Computed values

At the SCAN+rVV10 level, CrAl₂Mo₂C₅ in R3m (remark: doubtful: it includes the strain energy of another functional's geometry) shows a formation energy of 0.19 eV per atom. At the HSE level, KBaP in F-43m (under biaxial strain of -1.2% in the (110) plane) shows an electron effective mass of 0.27 electron masses. At the r²SCAN level, manganese tetraboride in Pnnm (uniaxial strain ∥ [001]: -0.75%) shows a density of states within about 0.2 eV of the Fermi level of 0.128 states/eV per atom, a spin polarisation near the Fermi level of 4.40 % and a largest spin moment on one atom of 0.734 μB. According to GGA-PBEsol, YAgSe₂ in P-42₁m has an elastic Debye temperature of 247.2 K. According to LDA, Ti₃MoAl₂ in P4/mmm has a volume of 15.3 Å³ per atom. At the HSE06+D3 level, carbon diselenide in P4₂/mnm (1 GPa) shows a volume of 29.2 Å³ per atom. According to r²SCAN, Cu₂ZnSiSSe₃ in P1 has a volume of 20.3 Å³ per atom. At the HSE level, HfZrTi₂O₈ in Cm (under biaxial strain of -1.6% in the (001) plane) shows a computed band gap of 4.28 eV. According to PET-OMat-S+D3(BJ) (machine-learned potential), In3GaTeSe3 in R3m has a volume of 29.4 Å³ per atom. According to rev-vdW-DF2, molybdenum diphosphide in Cmc2₁ (12 GPa) has a density of states within about 0.2 eV of the Fermi level of 0.160 states/eV per atom. According to rVV10, FeMoSe₄Cl in P4/nmm has a lowest optical phonon at the zone centre (negative if imaginary) of -45.45 cm⁻¹. According to r²SCAN, Pb₃SnNb₂O₉ in P4/mmm (1.5 GPa) has a density of states within about 0.4 eV of the Fermi level of 0.279 states/eV per atom. According to EAM (force field), W₂Mo in Cmcm (under biaxial strain of +2.4% in the (001) plane) has an energy relative to the unstrained cell of 27.41 meV/atom and a mean in-plane stress, positive in tension of 11.02 GPa. According to HSE, a nanosheet of Sn₂SeTe (in-plane ε_xx = ε_yy = -1.2%) has an ionization energy of 4.06 eV. According to PBEsol+DMFT, Mn2Al3Ga3 in C222 (+2.4% biaxial strain in the (001) plane, other dimensions held) has a largest lasting moment of a d shell in the paramagnet of 2.053 μB and a largest instantaneous moment of a d shell of 2.645 μB. According to vdW-DF2, TaCo₄Al₅ in P4/mmm has a formation energy of -0.54 eV per atom.